Computed values

According to r2SCAN+rVV10, Ca3Rh5As (space group R-3m) has a magnetization M of 0.00 μB/atom.

At the r2SCAN level, Ti5Mo2C3N4 (space group R-3m) shows a compression modulus of 311 GPa.